Calculated properties

compound; space group; method; σ_abs/V for a small spherical nanoparticle in water at λ = 400–700 nm [μm²/μm³]; σ_abs/V for a small spherical nanoparticle in water at λ = 700–1350 nm [μm²/μm³]
NiP4; P21/c; DFT (r2SCAN); 11; 9.1
Al2Cu5Mg; I41/amd, #141; DFT (r2SCAN); 17; 4.7
GaLa2Sb; Cmcm, #63; r²SCAN+rVV10; 15; 5.2
CaTiIr2; P4/mmm; DFT (r2SCAN); 12; 6.0
Pd6WZn; P4/mmm, #123; DFT (r2SCAN); 8.6; 2.8
Au3Bi8Ni; R-3, #148; r²SCAN+rVV10; 11; 2.9
Mg2Ir5GaB2; P4/mbm; DFT (r2SCAN); 15; 8.6
Hf2V3Ge; P63/mmc; DFT (r2SCAN); 13; 4.2
AsC2GaSc4; P-6m2, #187; DFT (r2SCAN); 24; 5.8
Fe2GaInRh2Ti2; P-4m2, #115; DFT (r2SCAN); 11; 4.8
B2Ir2LaN; I4/mmm, #139; DFT (r2SCAN); 11; 6.2
TiFe2Ir; F-43m; DFT (r2SCAN); 11; 4.1
Ag5Ga2Sn2; P-1, #2; DFT (r2SCAN); 11; 3.2
Pt8SiTi2; Immm, #71; DFT (r2SCAN); 8.3; 2.7
Ga4Ni4Y3; Immm, #71; DFT (r2SCAN); 24; 4.9
Ag5Sb; C2/m, #12; DFT (r2SCAN); 16; 3.8